First-principles data

| formula | case | functional | remark | result |
|---|---|---|---|---|
| zinc-blende Si<sub>0.5</sub>Ge<sub>0.5</sub> | Zn at an interstitial site (Zn<sub>i</sub>), an ordered alloy, charge +1, spin 1/2, about Td symmetry, nucleus: Ge with 4 Si at 2.40 Å, 4.81 Å from the atom with the most spin, mean of 4 alike | DD-PBE0 on HSE06 geometries | - | spin-up minus spin-down electron count in the atom's Voronoi cell 0.001 electrons |
| β-ZrF4(100) | top Zr atom (originally bonded to 6 F) carrying 2 N2H4, 1.54 nm² cell | r²SCAN+rVV10 | a state may be metastable | Bader charge q of the zirconium atom 2.79 e; total net charge on the ligands (Bader) 0.37 e; Zr atom outward displacement 0.20 angstrom; bond length from the Zr atom to its nearest bonded surface atom 2.11 angstrom; remaining back-bond count of the Zr atom to the surface 5 |
| a-InZnO (In:Zn = 1:3) | O atom (bonded to 4 Zn; to 5 Zn without the defect; 2.29 Å from the defect) at an O vacancy (charge +2; the missing O was bonded to 4 Zn; nearest metals Zn at 1.8 Å, Zn at 1.9 Å, Zn at 2.0 Å, Zn at 2.1 Å and Zn at 3.0 Å) | HSE06 on r²SCAN geometries | such values missed their lab check; a learned potential made the glass | ¹⁷O C_Q -2.79 MHz |
| gaseous V(C11H16N)2 (C11H16N has SMILES CN1CCC(c2ccc[cH-]2)CC1) | from the crystal with space group P-1, 2 formula units per primitive cell | rev-vdW-DF2 | - | permanent dipole moment 0.73 D; average vanadium–carbon bond length 2.262 angstrom |